Simulation summary

Task: estimate the MACE-MPA-0 (machine-learned potential) result for ZrSiC2 in R3m, no. 160.
Answer: mean atomic volume 13.4 A^3/atom

Task: estimate the HSE06@PBE result for LiBGeO4 in I-4, no. 82 ((001)-plane biaxial strain: +0.8%).
Answer: theoretical smallest valence-to-conduction band gap at the same k-point 6.868 eV